Calculated properties

crystal & space group & functional & remark & energy of mixing from AgSn2Bi3 and AuSn2Bi3 in the Cc structure [meV/atom] \\
\hline
AgAuSn4Bi6 & P1 & LDA & doubtful: it includes the strain energy of another functional's geometry & 0.225 \\